Calculated properties

At the harmonic transition-state theory on r2SCAN+rVV10//rev-vdW-DF2 level, the reaction MoHCp(CO)3* → MoHCp(CO)2* + CO* on Mo(110) precovered with 9.1 NH per nm² (1.75 nm² cell) (remark: the same calculation in rev-vdW-DF2 missed its lab check on clean surfaces' barriers; the layer has a lower arrangement that the search missed; may be too fast, as any rise to the separated fragments isn't counted) shows a log10(reaction probability per collision from the gas) at 300 °C, site blocking by the layer ignored of 0.0.
According to harmonic transition-state theory on rev-vdW-DF2, the reaction HCOOH* → HCO* + OH* on Ru(0001) precovered with 2.0 CH2CHCHCH2 per nm² (1.02 nm² cell) (remark: this method missed its lab check on clean surfaces' barriers; any barrier to entering the layer is left out) has a log10(reaction probability per collision from the gas) at 300 °C, site blocking by the layer ignored of -0.3.
According to harmonic transition-state theory on r2SCAN+rVV10//rev-vdW-DF2, AlHF2(ads) → AlHF(ads) + F(ads) on the Ir(111) surface (remark: the same calculation in rev-vdW-DF2 missed its lab check on barriers; no saddle was found on the path) has a common logarithm of the reaction probability per molecule striking the surface from the gas at 300 °C of 0.0.
At the harmonic transition-state theory on r2SCAN+rVV10//rev-vdW-DF2 level, the splitting of surface-bound SiH4 into adsorbed SiH3 and one hydrogen adatom on the silicon-terminated (112) face of tetragonal MoSi2 precovered with 9.7 fluorine atoms per square nanometer (A = 1.24 nm²) (remark: the same calculation in rev-vdW-DF2 missed its lab check on clean surfaces' barriers; the barrier may be too high, as the path starts above the reactants' lowest state; the surface itself rearranges; the layer rearranges into a higher form than its reference, and a lower one may exist; may include a further rebuilding of the surface) shows a log10(reaction probability per collision from the gas) at 300 °C, site blocking by the layer ignored of -8.8.
According to harmonic transition-state theory on r2SCAN+rVV10//rev-vdW-DF2, the loss of one H atom from adsorbed H2O to the Rh(211) surface, leaving OH* and H*, at a CH2CHCH2 precoverage of 2.8 per nm² (A = 1.07 nm²) (remark: the same calculation in rev-vdW-DF2 missed its lab check on clean surfaces' barriers; any barrier to entering the layer is left out; the slab's lower magnetic state isn't used) has a log10(reaction probability per collision from the gas) at 300 °C, site blocking by the layer ignored of -3.1.